Simulation summary

## wurtzite-structure BeO, stress-free, single domain
r²SCAN results
remark: not checked against measurements
elastic constant C11: 462 GPa
elastic constant C12: 125 GPa
elastic constant C13: 87 GPa
elastic constant C33: 501 GPa
elastic constant C44: 149 GPa

## GaN (wurtzite), Mg content 12.5% and Mo content 4.17% of cation sites, 0 GPa, Ga40Mg6Mo2N48 quasirandom supercell, single configuration, one polar domain
r2SCAN+rVV10 results
remark: not checked against measurements
elastic constant C11: 320 GPa
elastic constant C12: 129 GPa
elastic constant C13: 98 GPa
elastic constant C33: 326 GPa
elastic constant C44: 85 GPa